First-principles data

At the evGW@r²SCAN level, iron-site cobalt in potassium ferrite [No. 122] (1/8 substitution) shows a calculated widest DOS gap near the Fermi level EF of 3.557 eV and a calculated gap between the highest occupied and lowest unoccupied levels of 3.557 eV.
According to HSE06, the (11-20) surface of GaAl3As3Sb [No. 156] (6.1 Å thick) has an ionization energy of 5.6 eV.
At the PBEsol level, the neutral aluminum vacancy in niobium aluminum carbide (NbAlC) [No. 129] (pure-element reservoirs, 48-atom supercell) shows an E_form of 0.8 eV.
According to HSE06, titanium-site hafnium in Ti-Ni-Au compound Ti3Ni2Au3 [No. 189] (1/9 substitution) (remark: doubtful: it includes the strain energy of another functional's geometry) has a substitutional energy of -0.3 eV.